Simulation summary

At the ωB97M-V/SMD//B3LYP-D4 level, the first transition state in the aqueous cleavage of the Sn-O bond of Sn(CH3)(OH)2-OSn(OH)2CH3 (a cluster model of a tin-oxo resist) by H2PO4⁻ (3 further explicit waters, etchant at 1 mol/L, a path on which the metal first binds the new group; at this point: Sn-O forms) (remark: the vibrations don't confirm a saddle) shows a Sn-O Wiberg bond order (bond to the leaving group) of 0.64, an intrinsic atomic orbital charge on the central Sn of 1.85 e and an intrinsic atomic orbital charge on the leaving O of -1.00 e. At the ωB97M-V/SMD//B3LYP-D4 level, the fourth transition state in the aqueous cleavage of the Sn-O bond of Sn(CH3)(OH)2-OSn(OH)2CH3 (a cluster model of a tin-oxo resist) by HF2⁻ with NH4⁺ (3 further explicit waters, etchant at 1 mol/L, its parts already together, a path on which the metal first binds the new group; at this point: Sn-O breaks) shows a Sn-O Wiberg bond order (bond to the leaving group) of 0.04, an intrinsic atomic orbital charge on the central Sn of 1.89 e and an intrinsic atomic orbital charge on the leaving O of -0.90 e. According to ωB97M-V/SMD//B3LYP-D4, the first intermediate in the aqueous cleavage of the Sn-O bond of Sn(OH)3-OSi(OH)3 (a cluster model of a silicate of Sn) by HF2⁻ (3 further explicit waters, etchant at 1 mol/L, a path on which the metal first binds the new group; at this point: with the bond whole and a new group other than water on the metal) has a Sn-O Wiberg bond order (bond to the leaving group) of 0.55, an intrinsic atomic orbital charge on the central Sn of 2.00 e, an intrinsic atomic orbital charge on the leaving O of -1.05 e and a Sn-F Wiberg bond order (new bond) of 0.47. According to ωB97M-V/SMD//B3LYP-D4, the second transition state for Sn–O bond cleavage by aqueous F⁻ in the SnO2 cluster model Sn(OH)3-OSn(OH)3 (4 further explicit waters, etchant at 1 mol/L, a path on which the metal first binds the new group; at this point: 2 H transfers) has a Sn-O Wiberg bond order (bond to the leaving group) of 0.24, an intrinsic atomic orbital charge on the central Sn of 1.97 e and an intrinsic atomic orbital charge on the leaving O of -0.74 e.